First-principles data

According to r²SCAN+rVV10 with HSE06 band edges, H at an interstitial site in 2H-molybdenum(IV) selenide has a number of unpaired electrons (q = +1) of 0.00, a number of unpaired electrons (q = 0) of 1 and a number of unpaired electrons (q = -1) of 0.00. At the r²SCAN level, the (101) face of PbFCl-type zirconium oxide sulfide (terminated by S over O) shows a surface energy per unit area of 1.23 J m-2. At the HSE06 level, a Zn-for-In substitution paired with a Mg-for-In substitution in indium(III) phosphide shows a spin magnetic moment in the 0 charge state of 0 μ_B and a spin magnetic moment in the -2 charge state of 0 μ_B. According to r²SCAN, the (010) face of Ag2SiS3 in P21/c (terminated by Ag over S, half a plane of S, S, Si and Ag, from the bulk band edges) has a CBM depth below vacuum of 4.04 eV. At the DD-RSH-CAM level, a Cl-for-O substitution in Ba2WO3F4 in Cc (site 4a at 0.06 0.41 0.18) shows a transition level ε(0/+) measured from the VBM of 4.61 eV, a transition level ε(0/+) measured down from the CBM of 2.79 eV, a transition level ε(-/0) measured from the VBM of 6.64 eV and a transition level ε(-/0) measured down from the CBM of 0.76 eV. At the HSE06 level, a F-for-O substitution in Na2CaP2S6·8H2O in C2/c shows a transition level ε(-/+) measured from the VBM of 2.27 eV and a transition level ε(-/+) measured down from the CBM of 2.21 eV. At the DD-RSH-CAM level, H at an interstitial site in InAlN2 in Pmc21 shows a transition level ε(0/+) measured from the VBM of 2.86 eV and a transition level ε(0/+) measured down from the CBM of 0.03 eV. At the HSE06 level, antisite Mg on the La sublattice in La2MgNiO6 in R-3 shows a transition level ε(-/+) measured from the VBM of 0.73 eV and a transition level ε(-/+) measured down from the CBM of 1.95 eV. According to r²SCAN+rVV10, the (100) surface of C2H10CdCl4N2 in P21/c (ending in Cl over Cd, from the bulk band edges) has an ionization energy of 7.53 eV. At the r²SCAN level, the (100) face of Ta3Si in P42/n (terminated by Ta over Si and Ta) shows an outward shift δz of outer Ta atoms with respect to mid-slab of -0.34 Å. According to r²SCAN, migration of the Pd interstitial in bulk 2H-tungsten(IV) selenide in P63/mmc (net charge 0) has a 2D migration barrier in the (0 0 1) plane of 0.64 eV. At the r²SCAN level, a Ti-for-Mg substitution paired with a B-for-Mg substitution in magnesia (remark: B_Mg–Ti_Mg(-2) has rearranged away from the named sites; the host may rearrange around B_Mg–Ti_Mg(-2); some electrons of B_Mg–Ti_Mg(-2) may be the host's own; B_Mg–Ti_Mg can rearrange into a lower defect) shows a transition level ε(2-/-) measured from the VBM of 5.01 eV. At the RPA+ on r²SCAN's orbitals level, migration of the N interstitial in bulk 2H-molybdenum(IV) sulfide (net charge 0, unpaired electrons: 1) (remark: The program warned of lost_moment; this method missed its lab check) shows a migration energy barrier E_m within the (0 0 1) plane of 2.46 eV. According to r²SCAN, the (101) face of BaZnPF in P4/nmm (terminated by P over ZnF) has a surface energy per unit area of 0.62 J m-2. At the r²SCAN with HSE06 band edges level, the Ge vacancy in Cu2HgGeSeS3 in Cm (in the growth that favours it most) shows a formation energy in the +2 charge state with the Fermi level at the valence band maximum of 2.65 eV, a formation energy in the -2 charge state with the Fermi level at the valence band maximum of 4.75 eV, a formation energy in the -3 charge state with the Fermi level at the valence band maximum of 6.11 eV and a formation energy in the -4 charge state with the Fermi level at the valence band maximum of 6.98 eV. At the r²SCAN+rVV10 level, Ba2NiRh in R3m shows an energy per unit area required to peel a layer from the bulk of 37.2 meV/Å^2, an exfoliation energy per atom of 146 meV per atom, a single-layer electronic density of states at the Fermi energy of 0.64 per eV per atom, a single-layer work function Φ of 2.80 eV and a monolayer total magnetic moment of 0.55 μB per formula unit. At the HSE06 level, the (110) face of cesium tribromocuprate(II) in C2221 (terminated by Cs over Br, from the bulk band edges) shows a CBM depth below vacuum of 4.22 eV. According to HSE06, the (100) face of tripotassium hydrogen diselenate in C2/c (terminated by K over 2 O, from the bulk band edges) has an ionization energy of 6.83 eV. According to r²SCAN, the (110) face of MgRuO4 in P2/c (terminated by 4 O over Mg2Ru2) has a calculated surface electronic gap of 0.00 eV. At the r²SCAN with HSE06 band edges level, Mg on Ga's site in CuAu-ordered GaAlN2 in P-4m2 (in the growth that favours it most) (remark: further charges may be stable) shows a formation energy in the 0 charge state with the Fermi level at the valence band maximum of 2.16 eV and a formation energy in the -1 charge state with the Fermi level at the valence band maximum of 2.97 eV. According to r²SCAN+rVV10, KTlHgS2 in P2/c has a mean atomic volume of 30.5 Å³ per atom. According to r²SCAN, a neutral Ba vacancy in Ba6Fe25S27 in P-4m2 (site 2e at 0 0 0.2, Ba-rich) has a formation energy E_f of 3.47 eV. According to r²SCAN, a single gallium impurity atom in rutile ruthenium oxide (remark: it replaces Ru; with a chemical potential of -1.38 eV for the replaced atom) has a solution enthalpy referenced to the pure solute element of -2.90 eV. At the r²SCAN with HSE06 band edges level, the F self-interstitial in yttrium oxide fluoride in Pnma (in the growth that favours it most) (remark: further charges may be stable) shows a defect formation enthalpy with the Fermi energy at midgap of 0.11 eV. According to r²SCAN, the (100) face of Y2RhB10 in Pbam (terminated by B over Rh and, on the other side, terminated by B over B and Y) has a γ_avg of 2.63 J m-2 and an average tensile surface stress (τ_11 + τ_22)/2 of 0.7 N/m. According to r²SCAN+rVV10 with HSE06 band edges, a N-for-S substitution in SrSbS2F in P-1 (site 2i at 0.16 0.38 0.38) has a transition level ε(0/+) measured from the VBM of 1.15 eV, a transition level ε(0/+) measured down from the CBM of 0.91 eV, a transition level ε(-/0) measured from the VBM of 1.16 eV and a transition level ε(-/0) measured down from the CBM of 0.90 eV. According to r²SCAN+rVV10, the (100) surface of C14H14Cl2N4Zn in P21 (ending in H (out of CH2) over H (out of NH), H, half a plane of C, C, N (out of NH), Cl, CH (out of CH2) and CH3) has a mean of the two principal surface stresses (tension positive) of 0.0 N/m. At the DD-RSH-CAM level, H at an interstitial site in BaSi7P10 in P1 shows a transition level ε(0/+) measured from the VBM of 1.35 eV and a transition level ε(0/+) measured down from the CBM of 0.03 eV. According to r²SCAN with HSE06 band edges, a N-for-O substitution in Nb9O21(PO4) in I-4 (site 8g at 0.05 0.12 -0.0, in the growth that favours it most) (remark: By its imaginary polar vibration the perfect crystal would distort at 0 K, and these numbers are for the undistorted form) has a formation energy in the +3 charge state with the Fermi level at the valence band maximum of -3.19 eV, a formation energy in the +2 charge state with the Fermi level at the valence band maximum of -1.48 eV, a formation energy in the 0 charge state with the Fermi level at the valence band maximum of 2.71 eV and a formation energy in the -1 charge state with the Fermi level at the valence band maximum of 4.34 eV. At the r²SCAN level, the Zr vacancy paired with a Ta-for-Hf substitution in hafnium zirconate in Pc (an ordered alloy) (remark: Ta_Hf–v_Zr(+1) can rearrange into a lower defect; the host may rearrange around Ta_Hf–v_Zr(+1); Ta_Hf–v_Zr can rearrange into a lower defect; v_Zr(0) can rearrange into a lower defect; the host may rearrange around v_Zr(0); v_Zr can rearrange into a lower defect) shows a pairing energy for Ta_Hf[+] + V_Zr[0] -> (Ta_Hf–V_Zr)[+] (isolated defects minus complex) of 0.30 eV. At the r²SCAN+rVV10 level, Ga2Se5 in C2/m shows a formation energy per atom of -0.46 eV per atom. At the r²SCAN+rVV10 with HSE06 band edges level, S on Mo's site in Mo2Se3S in P3m1 (site 1a at 0 0 0) (remark: further charges may be stable) shows a number of unpaired electrons (q = 0) of 0.00 and a number of unpaired electrons (q = -1) of 1.